When the gas-phase reaction Si(OCH3)3(CH2CH2CH3) + SiF(OSiH3)3 → SiF(OCH3)2(CH2CH2CH3) + Si(OCH3)(OSiH3)3 (second reactant: a molecular model of a fluoride; surface modeled: silica) is calculated with PW6B95-D3(BJ)//ωB97X-D3(BJ) (remark: not checked against measurements), the enthalpy change of the reaction at 298 K is -7.4 kJ mol⁻¹. When the gas-phase reaction SiCl3(NEtMe) → SiHCl3 + MeN=CHMe is calculated with PBE0-D3(BJ) (remark: not checked against measurements), the reaction enthalpy ΔHr at T = 298 K is 154.8 kJ mol⁻¹ and the reaction entropy at 298 K and 1 bar is 164 J/(mol K). When the insertion channel of the gas-phase SiCl₂ + TaBr₅ reaction leading to Ta(SiBrCl₂)Br₄ is calculated with ωB97M-V//ωB97X-D3(BJ) (remark: this method missed its lab check on transition metals' reaction enthalpies; the bond is only partly broken in the product), the enthalpy change of the reaction at 298 K is -116.6 kJ mol⁻¹, the Gibbs free energy of reaction at 100 °C and 1 bar is -49.6 kJ mol⁻¹, the Gibbs free energy of reaction at 200 °C and 1 bar is -30.8 kJ mol⁻¹, the Gibbs free energy of reaction at 300 °C and 1 bar is -12.0 kJ mol⁻¹ and the Gibbs free energy of reaction at 400 °C and 1 bar is 6.7 kJ mol⁻¹. We ran PBE0-D3(BJ)//ωB97X-D3(BJ) on the gas-phase protolysis Rh(CH2CHCH2)3 + N2H4 → Rh(CH2CHCH2)2(NH2NH) + CH3CHCH2 (remark: the same calculation in ωB97M-V missed its lab check on transition metals' reaction enthalpies) and found that its enthalpy change of the reaction at 298 K is 20.6 kJ mol⁻¹.